DFT results

| formula | symmetry | case | theory | remark | result |
|---|---|---|---|---|---|
| monoclinic Ca₂ZnGa₆ | C2/m | neutral Ga interstitial (Gaᵢ), 36-atom cell | r2SCAN | - | max. displacement of host atoms 1.155 Å |
| tetragonal RbSrSb | P4/nmm | (101)-oriented surface, 9.3 Å film | HSE06 | - | ionization potential 3.05 eV |
| tetragonal CoPtNi₂Al₂ | P4mm | (110)-oriented surface, 8.0 Å film | HSE12s | doubtful | vacuum work function 4.72 eV |
| triclinic CuNbO₃ | P1̄ | (010)-oriented surface, 4.5 Å film | PBEsol | - | ionization potential 5.65 eV |
| orthorhombic HfPd₈Al₂ | Immm | - | PBEsol | - | cell volume per atom 15.1 Å3/atom |
| cubic WCr₄Al | F4̄3m | Co at the Cr position (CoCr), 1 in 16 | r2SCAN | - | lattice parameter along the a axis 6.709 Å; average distance from the dopant site to its 6 nearest neighbors 2.391 Å; change in cell volume per atom -0.490 % |
| tetragonal Ti₄RuPd | P4/mmm | (101)-oriented surface, 8.7 Å film | WC | - | mean density of states in a window of roughly ±0.2 eV centred on EF 0.963 states/eV per atom |
| ScAgSn | P-6m2 | (11-20) surface, 4.7 Å film | r2SCAN | - | surface energy 1.06 J/m² |
| ScCuSSe | C2/m | (100) surface, 12.4 Å film | HISS | doubtful: it includes the strain energy of another functional's geometry | surface energy 0.35 J/m² |
| ZrTiB4 | P6/mmm | Nb substituting for Ti, 25% Nb | r2SCAN+D3(BJ)-ATM | - | mean density of states in a window of roughly ±0.4 eV centred on EF 0.153 states/eV per atom |
| La2GeS5 | Pbam | (100) surface, 3.9 Å film | HSE12 | doubtful: it includes the strain energy of another functional's geometry | surface energy 0.54 J/m² |
| Sc₃Ru₂NiSn₃ | - | (101̄0)-oriented film, about 13 Å thick (on the ordered crystal's own axes), with Hf for the outermost Sc | r2SCAN | - | vacuum work function 4.20 eV |
| rhombohedral SrCeN₂ | R3̄m | - | DD-PBE0 | - | calculated widest gap in the density of states around EF 1.947 eV; calculated gap between the highest occupied and lowest unoccupied levels 1.947 eV |
| trigonal CaMg₂S₃ | P3̄m1 | - | HSE06 | - | calculated Eg 3.86 eV |
| InGa7Se4S4 | Pm | neutral S vacancy (site 2 of 4), 32-atom cell | HSE06+D3(BJ) | - | calculated widest gap in the density of states around EF 0.857 eV; calculated gap between the highest occupied and lowest unoccupied levels 0.857 eV |
| tetragonal TaAu | P4/mmm | (110)-oriented surface, 12.2 Å film | rMS-RPBEl | - | mean density of states in a window of roughly ±0.2 eV centred on EF 0.810 states/eV per atom |